{"formula": "trigonal Pt₂AcSrSb₂", "sg": "P3̄m1, trigonal", "xc": "r2SCAN", "mass density [g/cm3]": 9.59, "energy relative to competing phases [meV/atom]": -17, "cohesive energy (E_coh) [eV/atom]": 4.85, "DOS at the Fermi level [per eV per atom]": 0.22}
{"formula": "rhombohedral ZrPI", "sg": "R3̄m, rhombohedral", "xc": "rev-vdW-DF2", "ΔE_f [eV/atom]": -0.89}
{"formula": "rhombohedral IrCsS₂", "sg": "R3̄m, rhombohedral", "case": "temperature: 300", "xc": "Boltzmann equation in PET-MAD, on a structure that the potential relaxed and DFT didn't", "relative weight of the Wigner coherence term in κ_lat at room temperature (BTE with an ML interatomic potential) [%]": 2, "four-phonon scattering fraction for heat-carrying phonons at room temperature (BTE, MLIP) [%]": 28, "phonon mean free path at 50% cumulative lattice thermal conductivity at room temperature (BTE, machine-learning potential) [nm]": 15.6}
{"formula": "orthorhombic Li₃NaCsCl₅", "sg": "Pmc2₁, orthorhombic", "xc": "r2SCAN", "volume per atom [Å³ per atom]": 24.6}
{"formula": "Bi(OH)S", "sg": "P21", "xc": "r²SCAN+D4", "ΔE_f [eV/atom]": -0.85}
{"formula": "TiPt3", "sg": "I4/mmm", "xc": "r2SCAN", "ΔE_f [eV/atom]": -0.88}
{"formula": "Na3Ga3S4", "sg": "C2/m", "case": "gap: HSE06, wavelength: 1550, thickness: 500", "xc": "r²SCAN with independent particles and HSE06's gap, at long wavelengths", "index of refraction n(λ → ∞) at the independent-particle level": 2.39, "Δn(ω→0) in the IPA": 0.271}
{"formula": "tetragonal PtPdK₂", "sg": "P4̄m2, tetragonal", "xc": "optB86b-vdW", "volume per atom [Å³ per atom]": 32.9}
{"formula": "orthorhombic Zn₂NH₂F₃", "sg": "Pnma, orthorhombic", "xc": "r²SCAN+rVV10", "ΔE_f [eV/atom]": -1.62}
{"formula": "monoclinic USr₂N₃F", "sg": "P2₁/c, monoclinic", "case": "nonmagnetic calculation", "xc": "r2SCAN", "volume per atom [Å³ per atom]": 17.4}
{"formula": "hexagonal Hf₂CP", "sg": "P6₃/mmc, hexagonal", "xc": "PBEsol", "ΔE_f [eV/atom]": -1.17}
{"formula": "tetragonal PtY₂N₂", "sg": "I4/mmm, tetragonal", "xc": "r²SCAN+D4", "volume per atom [Å³ per atom]": 14.9}
{"formula": "monoclinic GaTl₃Ba₂", "sg": "P2₁/m, monoclinic", "xc": "r2SCAN", "volume per atom [Å³ per atom]": 32.2}
{"formula": "monoclinic TaSe₂Br₂", "sg": "C2/m, monoclinic", "xc": "r²SCAN+rVV10 with independent particles and HSE06's gap, where absorption reaches 1 per μm", "remark": "by direct transitions alone, 0.15 eV above the indirect gap", "threshold energy hν for an absorption coefficient of 1 per micron [eV]": 1.56}
{"formula": "hexagonal NbKO₂", "sg": "P6̄m2, hexagonal", "xc": "HSE06", "computed direct band gap [eV]": 2.30}
{"formula": "orthorhombic Na₂TeO₄", "sg": "Cmmm, orthorhombic", "xc": "r2SCAN", "static relative permittivity": 7.0}
{"formula": "KZnScSe3", "sg": "Cmcm", "xc": "HSE06", "computed direct band gap [eV]": 2.66}
{"formula": "hexagonal Ar₃Hg", "sg": "P6₃/mmc, hexagonal", "xc": "HSE06", "computed direct band gap [eV]": 3.71}
{"formula": "hexagonal Cu₃Ti₂Zr₂", "sg": "P6/mmm, hexagonal", "xc": "anisotropic Eliashberg theory in PBEsol", "superconducting transition temperature from anisotropic Eliashberg theory [K]": 8.6}
{"formula": "triclinic Ga₃AlSn₄O₁₆B₄", "sg": "P1̄, triclinic", "xc": "r2SCAN", "mass density [g/cm3]": 4.90, "energy relative to competing phases [meV/atom]": 41, "cohesive energy (E_coh) [eV/atom]": 5.57}
{"formula": "MgRhBi", "sg": "F-43m", "xc": "r2SCAN", "mass density [g/cm3]": 8.70, "energy relative to competing phases [meV/atom]": 34, "cohesive energy (E_coh) [eV/atom]": 3.49, "DOS at the Fermi level [per eV per atom]": 0.59}
{"formula": "PtCu", "sg": "P-6m2", "xc": "r2SCAN", "magnetization M [μB per atom]": 0.00}
{"formula": "Li2TlIn", "sg": "Fm-3m", "xc": "linear response in r²SCAN", "λ": 0.81}
{"formula": "CaMnAsH", "sg": "R-3m", "xc": "r2SCAN", "electron band mass [m_e]": 1.49}